Computed values

the gas-phase reaction SiBr3CH3 → SiBr3 + CH3 was studied in r2SCAN-D4//PBE0-D3(BJ) (remark: not checked against measurements), where its enthalpy of reaction at 298 K equals 343.8 kJ/mol.
Within ωB97M-V//ωB97X-D3(BJ), the gas-phase oxidative addition Ni(PF3)3 + HI → NiHI(PF3)3 (remark: this method missed its lab check on transition metals' reaction enthalpies; the path may end in a higher isomer of the product) is found to have a ΔH_rxn at 298 K of -72.2 kJ/mol, a ΔG_rxn (100 °C, 1 bar) of -9.6 kJ/mol, a ΔG_rxn (200 °C, 1 bar) of 7.6 kJ/mol, a ΔG_rxn (300 °C, 1 bar) of 24.8 kJ/mol and a ΔG_rxn (400 °C, 1 bar) of 42.0 kJ/mol.
the gas-phase oxidative addition Ir(acac) + HCl → IrH(acac)Cl (acac: acetylacetonate) was studied in r2SCAN-D4//ωB97X-D3(BJ) (remark: the same calculation in ωB97M-V missed its lab check on transition metals' reaction enthalpies), where its ΔH_rxn at 298 K equals -258.8 kJ/mol.
the gas-phase ligand exchange MoI4 + Al(CH3)2Cl → MoClI3 + Al(CH3)2I was studied in PBE0-D3(BJ)//ωB97X-D3(BJ) (remark: not checked against measurements), where its ΔH_rxn at 298 K equals 20.4 kJ/mol.
Within PBE0-D3(BJ)//ωB97X-D3(BJ), the homogeneous gas-phase silylation step Ti(CH3)Cl3 + Si2H6 → Ti(SiH3)Cl3 + SiH3CH3 (remark: not checked against measurements) is found to have a ΔH_rxn at 298 K of 6.3 kJ/mol.
the gas-phase reaction WHCl4 → WCl3 + HCl was studied in r2SCAN-D4//PBE0-D3(BJ) (remark: not checked against measurements), where its enthalpy of reaction at 298 K equals 150.5 kJ/mol.
Within CCSD(T)//ωB97X-D3(BJ), the gas-phase addition MoO2Br2 + SiH4 → MoH(O)(SiH3O)Br2 (remark: not checked against measurements) is found to have a ΔH_rxn at 298 K of -33.6 kJ/mol.
the gas-phase oxidative addition Ir(acac)(cod) + H2O → IrH(acac)(cod)(OH) (acac: acetylacetonate, cod: 1,5-cyclooctadiene) was studied in PBE0-D3(BJ)//ωB97X-D3(BJ) (remark: the same calculation in ωB97M-V missed its lab check on transition metals' reaction enthalpies), where its ΔH_rxn at 298 K equals 45.7 kJ/mol.
Within r2SCAN-D4//ωB97X-D3(BJ), the gas-phase reaction NH3 + cyclo[OSiH2OSiH2OSiH2] → NH2SiH2OSiH2OSiH2OH (second reactant: a molecular model of a siloxane ring of three Si; surface modeled: silica) (remark: not checked against measurements) is found to have a ΔH_rxn at 298 K of 17.6 kJ/mol.
the gas-phase reaction Hhfac → hfac + H (Hhfac: hexafluoroacetylacetone (enol), hfac: hexafluoroacetylacetonate) was studied in r2SCAN+rVV10//PBE0-D3(BJ) (remark: not checked against measurements), where its enthalpy of reaction at 298 K equals 408.5 kJ/mol.
the gas-phase ligand-exchange reaction WCl6 + SiH2I2 → WCl5I + SiH2ClI was studied in CCSD(T)//ωB97X-D3(BJ) (remark: not checked against measurements), where its ΔH_rxn at 298 K equals -9.6 kJ/mol.
the gas-phase reaction Zn(iBu)Cl → ZnHCl + Me2C=CH2 was studied in PBE0-D3(BJ) (remark: not checked against measurements), where its enthalpy of reaction at 298 K equals 103.0 kJ/mol and its reaction entropy at 298 K and 1 bar equals 151 J/(mol K).
the gas-phase reaction ZnCp2 + H2O → ZnCp(OH) + CpH was studied in ωB97M(2)//PBE0-D3(BJ) (remark: not checked against measurements), where its enthalpy of reaction at 298 K equals 13.5 kJ/mol.
Within PBE0-D3(BJ), the gas-phase reaction SeEt2 + H2O → SeEt(OH) + C2H6 (remark: not checked against measurements) is found to have an enthalpy of reaction at 298 K of 60.4 kJ/mol and a reaction entropy at 298 K and 1 bar of 12 J/(mol K).
Within CCSD(T)//ωB97X-D3(BJ), the gas-phase formation of SiCl3I and H2 from SiHCl3 and HI by protonolysis is found to have a ΔH_rxn at 298 K of -54.2 kJ/mol.
Within r2SCAN-D4//ωB97X-D3(BJ), the gas-phase protolysis TiCl4 + HN(CH3)2 → Ti(N(CH3)2)Cl3 + HCl (remark: the same calculation in ωB97M-V missed its lab check on transition metals' reaction enthalpies) is found to have a ΔH_rxn at 298 K of 31.0 kJ/mol.
Within ωB97M-V//PBE0-D3(BJ), the gas-phase reaction CH3N(CH3)CH2CH2NCH2 → CH3N(CH3)CHCH2 + CH2NH (remark: not checked against measurements) is found to have an enthalpy of reaction at 298 K of 54.4 kJ/mol.
Within ωB97M-V//ωB97X-D3(BJ), the gas-phase protolysis Ni(CH2CHCH2)Cp + CH3OH → Ni(CH2CHCH2)(CH3O) + CpH (remark: this method missed its lab check on transition metals' reaction enthalpies) is found to have a ΔH_rxn at 298 K of 135.8 kJ/mol, a ΔG_rxn (100 °C, 1 bar) of 126.9 kJ/mol, a ΔG_rxn (200 °C, 1 bar) of 124.9 kJ/mol, a ΔG_rxn (300 °C, 1 bar) of 123.1 kJ/mol and a ΔG_rxn (400 °C, 1 bar) of 121.4 kJ/mol.
the gas-phase formation of Zn(HCOO)Cl and HCl from ZnCl2 and HCOOH by protonolysis was studied in PW6B95-D3(BJ)//ωB97X-D3(BJ), where its ΔH_rxn at 298 K equals 27.0 kJ/mol.
Within PBE0-D3(BJ)//ωB97X-D3(BJ), the protonolysis reaction NbCl5 + (CH3)2NNH2 → Nb(CH3N(CH3)NH)Cl4 + HCl in the gas phase (remark: the same calculation in ωB97M-V missed its lab check on transition metals' reaction enthalpies) is found to have a ΔH_rxn at 298 K of -34.7 kJ/mol.
the formation of Mo(SiH3)(OH)F4 from MoOF4 and SiH4 via gas-phase addition was studied in CCSD(T)//ωB97X-D3(BJ) (remark: not checked against measurements; a species has a lower, rearranged form), where its ΔH_rxn at 298 K equals 116.9 kJ/mol.
Within ωB97M-V//PBE0-D3(BJ), the gas-phase reaction SiH2Cl2 → SiCl2 + H2 (remark: not checked against measurements) is found to have an enthalpy of reaction at 298 K of 140.0 kJ/mol.
Within ωB97M-V//ωB97X-D3(BJ), the gas-phase insertion pathway from Al(CH3)3 + SiF2 to Al(SiF2CH3)(CH3)2 is found to have a ΔH_rxn at 298 K of -116.0 kJ/mol, a ΔG_rxn (100 °C, 1 bar) of -62.3 kJ/mol, a ΔG_rxn (200 °C, 1 bar) of -47.4 kJ/mol, a ΔG_rxn (300 °C, 1 bar) of -32.6 kJ/mol and a ΔG_rxn (400 °C, 1 bar) of -18.0 kJ/mol.
Within ωB97M-V//PBE0-D3(BJ), the gas-phase reaction AlH2(NiPr2) → AlH + HNiPr2 (remark: not checked against measurements) is found to have an enthalpy of reaction at 298 K of 197.2 kJ/mol, a reaction free energy at 298 K and 1 bar of 152 kJ/mol, a reaction free energy at 500 K and 1 bar of 121 kJ/mol and a reaction free energy at 700 K and 1 bar of 91 kJ/mol.